RuTl<sub>2</sub>Cl<sub>2</sub>Br<sub>4</sub> [C2/m] / HISS / calculated bandgap: 1.82 eV
delta-Ni<sub>2</sub>Al<sub>3</sub>(11-20) surface, 4.0 Å film / HSE06 / calculated bandgap: 0.00 eV
NaBa3Ta2O9 [P-3m1], S substituting for O (next to 2 Ta), 1 in 18 / r2SCAN (remark: doubtful) / DOS near E<sub>F</sub> (about ±0.4 eV): 0.538 states/eV per atom
titanium copper selenide Ti<sub>4</sub>CuSe<sub>8</sub> [I-4m2] / PBEsol / DOS near E<sub>F</sub> (about ±0.4 eV): 0.541 states/eV per atom
ordered Cd<sub>0.125</sub>Hg<sub>0.5</sub>Zn<sub>0.375</sub>S [P3m1], V<sub>Hg</sub><sup>0</sup> center (site 3 of 4), 48-atom cell / EV93 (remark: doubtful: the moment doesn't fit the electron count, so bands are partly filled on this k-mesh) / net spin magnetization integrated over the cell: 1.5 Bohr magnetons / max. atomic spin moment m<sub>s</sub>: 0.142 Bohr magnetons
SrCF [C2/m] / PBEsol / atomic volume: 17.3 Å3/atom
silver copper fluoride Ag<sub>3</sub>CuF<sub>8</sub> [R-3m], Au<sub>Cu</sub> center, 1 in 4 / r2SCAN / unit cell dimension a: 7.470 Å / c: 9.639 Å / mean distance between the dopant and its 6 nearest neighbours: 2.068 Å / per-atom volume change ΔV/V<sub>0</sub>: 2.357 %
matlockite-type calcium hydride chloride, V<sub>H</sub><sup>0</sup> center, 48-atom cell, from the pure elements / PBEsol / formation enthalpy: 1.46 eV
strontium calcium manganese selenide SrCaMnSe<sub>3</sub> [Cmcm], P<sub>Se</sub> center (6-fold site), 1 in 18 / PBEsol+DMFT (remark: not the ground state) / maximum PM-phase persistent d-shell moment: 4.734 Bohr magnetons / largest instantaneous d-shell moment m<sub>inst</sub>: 4.762 Bohr magnetons
thallium gallium oxide TlGaO<sub>2</sub> [Ima2], In<sub>Tl</sub> center, 1 in 8 / PBEsol+D3(BJ) / calculated largest energy gap near the Fermi level: 1.677 eV / calculated gap between the highest occupied and lowest unoccupied levels: 1.677 eV
tantalum pentoxide (Ta<sub>2</sub>O<sub>5</sub>) [Cmmm], Te<sub>Ta</sub> center, 25% Te / PBEsol / calculated gap between the highest occupied and lowest unoccupied levels: 0.000 eV
Ta8Rh [I4/mmm] / r2SCAN / atomic volume: 17.4 Å3/atom